Computed values

Pt3 cluster on Ir(111), prior to any reaction with the substrate; r2SCAN+rVV10 (remark: this method missed its lab check); energy of the heaped or upright form less the flat-lying form 1.60 eV
Pd_3 supported on CH3-passivated Si(111), every top-layer Si atom capped by a single CH3, prior to any reaction with the substrate; PBEsol (remark: the same calculation in r2SCAN+rVV10 missed its lab check; may include a change of the surface itself; a lower flat form between the capping groups may have been missed; rests on an intact structure that is metastable against reacting with the surface; the flat form may be barely stable, or a saddle); energy of the heaped or upright form less the flat-lying form -1.15 eV
6-atom Ir cluster on TiN(111), with a full layer of O in the places of the next N, and H on one O in three, prior to any reaction with the substrate; PBEsol (remark: the same calculation in r2SCAN+rVV10 missed its lab check; a larger cell may hold a lower, longer shape; rests on an intact structure that is metastable against reacting with the surface; an idealized termination; the flat form isn't level); energy of the heaped or upright form less the flat-lying form -2.73 eV
supported Co_3 cluster on bare NiAl(110), prior to any reaction with the substrate; r2SCAN+rVV10 (remark: this method missed its lab check); energy of the heaped or upright form less the flat-lying form 1.46 eV
Co_3 on the (101) surface of α-cristobalite SiO2 bearing 4.9 F atoms per nm², prior to any reaction with the substrate; PBEsol (remark: the same calculation in r2SCAN+rVV10 missed its lab check; rests on an intact structure that is metastable against reacting with the surface; the flat form isn't level); energy of the heaped or upright form less the flat-lying form 0.06 eV
Co_n cluster (n = 4) adsorbed on a 1T-phase HfS2 monolayer, prior to any reaction with the substrate; HSE06+D3(BJ)//r2SCAN+rVV10 (remark: the same calculation in r2SCAN+rVV10 missed its lab check; the program warned about an electronic state; the flat form isn't level); energy of the heaped or upright form less the flat-lying form -0.23 eV
supported W_5 cluster on bare MgO(100), prior to any reaction with the substrate; rev-vdW-DF2 (remark: the same calculation in r2SCAN+rVV10 missed its lab check; the flat form isn't level); energy of the heaped or upright form less the flat-lying form -2.32 eV
Pd_2 on single-layer WSe2, prior to any reaction with the substrate; rev-vdW-DF2 (remark: the same calculation in r2SCAN+rVV10 missed its lab check); energy of the heaped or upright form less the flat-lying form 1.76 eV
In5 cluster on Ru(0001), prior to any reaction with the substrate; RPBE (remark: the same calculation in r2SCAN+rVV10 missed its lab check; a larger cell may hold a lower, longer shape; the heaped form may be barely stable, or a saddle); energy of the heaped or upright form less the flat-lying form 0.66 eV
Al_5 cluster on the bare buckled-dimer Ge(100) surface in its p(2×2) cell, prior to any reaction with the substrate; r2SCAN+rVV10 (remark: this method missed its lab check; a much lower form may have been missed; rests on an intact structure that is metastable against reacting with the surface; the flat form isn't level); energy of the heaped or upright form less the flat-lying form 1.23 eV
Ir_4 on clean β-Mo2N(001), prior to any reaction with the substrate; r2SCAN+rVV10 (remark: this method missed its lab check; rests on an intact structure that is metastable against reacting with the surface; the slab's magnetism may be an artefact); energy of the heaped or upright form less the flat-lying form 0.53 eV
a 2-atom Au cluster on monolayer WS2, unreacted with the surface; PBEsol (remark: the same calculation in r2SCAN+rVV10 missed its lab check); energy of the heaped or upright form less the flat-lying form -0.68 eV